DFT results

Crystal	Space group	Case	Method	Remark	Result
Mo3Te2S2	C2/m, monoclinic	-	N12	doubtful: it includes the strain energy of another functional's geometry	ΔH_f -0.39 eV per atom
Pd12Mn3Mo	P4/mmm, tetragonal	under an applied pressure of 1.5 GPa	DFT-r2SCAN	-	calculated band gap 0.00 eV